DFT results

| Compound | Space group | System | measured | Theory | Remark | Result |
|---|---|---|---|---|---|---|
| fluorite HfO₂ | - | - | HfO2 (phase not stated): formation enthalpy -271 kcal/mol (298 K) | PBE | - | E_f -3.39 eV/atom |
| K4ZnBiAs | R3m | -0.5% biaxial strain in the (10-10) plane | - | r2SCAN | - | cell volume per atom 40.3 Å^3/atom |
| MgAgB₂ | P6̄m2 | at 6 GPa | - | MS2 | - | density of states within about 0.2 eV of the Fermi energy 0.288 states/eV per atom; average electron speed at the Fermi level 7.872 10⁵ m/s |
| Mn₂GaAlSn₂ | P4mm | - | - | MACE-MPA-0 (machine-learned potential) | without LO-TO splitting | ω_max(Γ) 241 cm-1 |
| CsRbBi2F8 | P2/m | -1% biaxial strain in the (010) plane | - | CHGNet 0.3.0 (machine-learned potential) | - | elastic strain energy 0.701 meV atom⁻¹; ⟨σ_∥⟩ (tension positive) -0.598 GPa |
| IrCoSi₂ | Pmn2₁ | - | - | PET-OMat-S (machine-learned potential) | without LO-TO splitting | ω_max(Γ) 474 cm-1 |
| CuF | P6₃mc | - | - | AM05 | - | lowest optical-branch frequency at the BZ center (negative for an imaginary mode) 30.82 cm-1 |
| MgSnN₂ | P3m1 | (0001) biaxial strain, ε = -3% | - | r2SCAN+D3(BJ) | - | elastic strain energy 24.14 meV atom⁻¹; ⟨σ_∥⟩ (tension positive) -9.696 GPa |
| YAgSTe | Pmm2 | (001) biaxial strain, ε = +2% | - | PET-OMat-S+D3(BJ) (machine-learned potential) | - | elastic strain energy 4.923 meV atom⁻¹; ⟨σ_∥⟩ (tension positive) 1.653 GPa |
| KNaCr₂Se₄ | C2/m | collinear AFM, moments changing sign from one (001) plane to the next | - | PBEsol | - | mass density 4.702 g/cm3; mean distance to the closest neighbouring atom 2.655 Å |
| PbGePBr | Pmn21 | +2% biaxial strain in the (010) plane, other dimensions held | - | rev-vdW-DF2 | - | elastic strain energy 5.362 meV atom⁻¹; ⟨σ_∥⟩ (tension positive) 1.578 GPa |
| PdNiAs | P6̄2m | - | PdNiAs (majakite): density 10.42 g/cm³ (X-ray density) | PBE | - | a-axis lattice constant 6.240 Å; c-axis length 3.783 Å; mass density 9.374 g/cm3; mean distance to the closest neighbouring atom 2.447 Å; smallest first-neighbour distance of palladium 2.550 Å; distance from Pd to its farthest first-shell neighbor 3.272 Å |
| Sb₂Te₃ | - | isolated sheet, under an in-plane biaxial strain of +3% | - | PBE | - | E_vac − E_VBM 5.20 eV |
| NiAl₂ | Immm | - | - | WC | - | density of states within about 0.2 eV of the Fermi energy 0.264 states/eV per atom; average electron speed at the Fermi level 7.750 10⁵ m/s |
| LiMnBi₂ | P4/nmm | - | - | PBEsol | not the ground state | mass density 8.714 g/cm3; mean distance to the closest neighbouring atom 2.925 Å; a-axis lattice constant 4.402 Å; c-axis length 9.436 Å; avg. NN distance at the Li site (12 neighbors) 3.203 Å |
| KLaNb₂O₆ | P4/mmm | - | - | MACE-MPA-0 (machine-learned potential) | - | E_f -2.82 eV/atom |
| In₈Se₃S | P3m1 | - | - | PBE+D3(BJ) | - | density of states within about 0.4 eV of the Fermi energy 0.324 states/eV per atom |
| HfTi2S5Se | P3m1 | - | - | r2SCAN+rVV10 | doubtful | density of states within about 0.2 eV of the Fermi energy 0.072 states/eV per atom |
| LiSbO₂ | P3m1 | at 4 GPa | - | LDA | doubtful | cell volume per atom 13.7 Å^3/atom |
| Li₂NbBiO₆ | R3 | (0001) biaxial strain, ε = +1.5% | - | PBEsol | - | elastic strain energy 3.407 meV atom⁻¹; ⟨σ_∥⟩ (tension positive) 3.464 GPa |
| LiBiO₃ | R3̄c | - | LiBiO3 (Pccn): optical gap 1.8 eV (diffuse reflectance) | HSE06 | - | calculated E_g^dir 1.759 eV |
| Nb₃N₅ | Cmcm | - | - | PBEsol | - | mass density 5.727 g/cm3; mean distance to the closest neighbouring atom 1.983 Å; a-axis lattice constant 3.864 Å; b lattice parameter 10.23 Å; c-axis length 10.23 Å; avg. NN distance at the Nb site (6 neighbors) 2.080 Å |
| GaAlP₂ | P3m1 | - | - | SevenNet-l3i5 (machine-learned potential) | - | E_f -0.53 eV/atom |
| TaNbAsP | Imm2 | (010) biaxial strain, ε = -1.2% | - | SevenNet-0 (machine-learned potential) | - | cell volume per atom 16.9 Å^3/atom |
| Ga₂AlN₃ | Cc | - | - | vdW-DF-cx | - | hole eff. mass (directional harmonic avg.) 0.466 m0 |
| fluorite-type CoSi₂ | - | under biaxial strain of -3% in the (001) plane, other dimensions fixed | - | LDA | - | density of states within about 0.2 eV of the Fermi energy 0.321 states/eV per atom; average electron speed at the Fermi level 7.769 10⁵ m/s |
| CuNbP₂ | R3̄m | - | - | PET-MAD-S 1.6 (machine-learned potential) | doubtful: it relaxed to a cell whose proportions differ from the given one's by over 8% | lowest optical-branch frequency at the BZ center (negative for an imaginary mode) 78.62 cm-1 |
| NaPd₃ | I4/mmm | (001) biaxial strain, ε = +2% | - | PET-OMat-S (machine-learned potential) | - | elastic strain energy 3.588 meV atom⁻¹; ⟨σ_∥⟩ (tension positive) 1.765 GPa |
| L12 Pt₃In | Pm3̄m | - | - | r2SCAN | - | density of states within about 0.2 eV of the Fermi energy 0.730 states/eV per atom; average electron speed at the Fermi level 4.099 10⁵ m/s; temperature of fusion (T_fus) 1373 K |
| TiNbCo₄Al₂ | Pmm2 | - | - | PET-OMat-S (machine-learned potential) | - | modulus of rigidity (Hill average) 66.94 GPa; polycrystalline Young's modulus (Hill) 176.8 GPa |
| Be₂Ge | Fm3̄m | (110) biaxial strain, ε = +1.5% | - | LDA (VWN) | - | density of states within about 0.2 eV of the Fermi energy 0.084 states/eV per atom |
| SiO₂ | Pccn | (100) biaxial strain, ε = +1% | - | non-SCC DFTB (tight binding) | - | elastic strain energy 1.661 meV atom⁻¹; ⟨σ_∥⟩ (tension positive) 2.043 GPa |